PBEsol run on CoPtNi2Al4(110) surface (P4mm), 6.1 Å slab finished: density of states within about 0.2 eV of the Fermi level = 0.519 states/eV per atom, spin polarisation near the Fermi level = -9.19 %, largest spin moment on one atom = 0.436 μB
PBEsol run on TaCoP (Pnma) finished: volume = 12.4 Å³/atom
PBEsol run on Y3Pd2Ga3Ge (P-62m) finished: formation energy = -0.83 eV/atom
PET-OMat-S (machine-learned potential) run on PdNi2InSb(11-20) surface (P3m1), 6.3 Å slab finished: surface energy = 0.96 J/m2
HSEsol+SOC run on ZnSb2(100) surface (P2_1/c), 9.8 Å slab finished: theoretical band gap = 1.13 eV
PBEsol run on diplatinum silicide (P31m), Ru_{Pt} (11-fold site), substituted fraction x = 1/18 finished: lattice constant c = 3.633 Å, mean distance from the doped site to its 11 nearest neighbours = 2.756 Å, change in volume per atom = 0.672 %
PET-OMat-S (machine-learned potential) run on NaMg7C12 (P1), intermediate defect pair finished: interaction energy of the pair (negative for attraction) = 0.523 eV
PBEsol run on Sc12TiAl3 (P4/mmm), Ta_{Sc} (site 1 of 5), substituted fraction x = 1/24 finished: density of states within about 0.4 eV of the Fermi level = 1.274 states/eV per atom